Within r2SCAN meta-GGA, MnFeCoAs [Cmcm] is found to have a mean atomic volume of 13.6 Å^3/atom.
Na2OsNbO6 [C2/m] was studied in r2SCAN meta-GGA, where its ΔEf equals -2.09 eV/atom.
Zr4N5 [I4/m] was studied in r2SCAN meta-GGA, where its bulk modulus equals 210 GPa.
Within DFT (PBEsol), CsCuZn2Se3 [Ama2] is found to have a total magnetic moment per atom of 0.00 μB per atom.
P4TeS4 [P1] was studied in r2SCAN+D4, where its total magnetic moment per atom equals 0.00 μB per atom.
Within r2SCAN meta-GGA, CaFe2S4 [P2_1/c] is found to have a total magnetic moment per atom of 0.00 μB per atom.
Within DFT (PBE), NaGdO2 [R-3m] is found to have a total magnetic moment per atom of 0.00 μB per atom.
Mn4Ni2RuPd [I4/mmm] was studied in r2SCAN meta-GGA, where its mean atomic volume equals 13.0 Å^3/atom.